Rb₃Ag₂CaF₉ (space group P-3m1) | r2SCAN | shortest Ag–F bond length 2.18 Å | shortest Ca–F bond length 2.21 Å | shortest Rb–F bond length 3.08 Å
Ca₃Au₂In₉ (space group Immm) | r2SCAN | d_NN(In–In) 2.87 Å | shortest Au–In bond length 2.90 Å | shortest Ca–Au bond length 3.25 Å | shortest Ca–In bond length 3.39 Å
HoY₂Ag₃S₆ (space group C2/m) | r²SCAN+rVV10 | shortest Ho–S bond length 2.72 Å | shortest Y–S bond length 2.74 Å | shortest Ag–S bond length 2.78 Å
MnICl (space group P2₁/m) | r²SCAN+U+rVV10 | shortest Mn–Cl bond length 2.55 Å | shortest Mn–I bond length 2.87 Å
Au₃InGa₇ (space group R-3c) | r2SCAN | shortest Au–Ga bond length 2.60 Å | shortest In–Ga bond length 3.25 Å
Sm₃HoO₆ (space group R-3) | r2SCAN | shortest Ho–O bond length 2.23 Å | shortest Sm–O bond length 2.28 Å
NiGaAtO₆ (space group P-31c) | r²SCAN+U | shortest Ga–O bond length 1.98 Å | shortest At–O bond length 2.00 Å | shortest Ni–O bond length 2.12 Å
Pt2Al (space group Pnma) | r2SCAN | shortest Pt–Al bond length 2.54 Å
Y₂Fe₂Ir₃B₄ (space group Fmmm) | r2SCAN | shortest Ir–B bond length 2.11 Å | shortest Fe–B bond length 2.15 Å | shortest Y–Ir bond length 3.04 Å
ordered Cs₁.₅Li₀.₅USe₃ (space group C2/m) | r²SCAN+rVV10 | shortest U–Se bond length 2.84 Å | shortest Li–Se bond length 2.94 Å | shortest Cs–Se bond length 3.53 Å
La₂CoZn₁₆ (space group R3m) | r2SCAN | shortest Co–Zn bond length 2.54 Å | d_NN(Zn–Zn) 2.55 Å | shortest La–Co bond length 3.13 Å | shortest La–Zn bond length 3.17 Å
rock salt tin antimonide | r²SCAN+rVV10 | shortest Sn–Sb bond length 3.05 Å